Calculated properties

Calculations on CaMgSe2 (#38) with PET-MAD-S 1.6 (machine-learned potential) (remark: doubtful: the cell and its end members may not have kept one structure) yield a mixing energy relative to MgSe and CaSe in the P63mc structure of 39.68 meV/atom.